Computed values

Within HSE06 ΔSCF on r²SCAN geometries, the F-Al pair (F_O–Al_Ge) in α-quartz GeO2 (charge 0, atom: F with 1 Ge at 1.82 Å and 1 Al at 1.87 Å, part of the defect) (remark: such values missed their lab check, which had only other elements) is found to have a F 1s core-level binding energy shift relative to substitutional F on the O site in charge state +1 of -0.67 eV.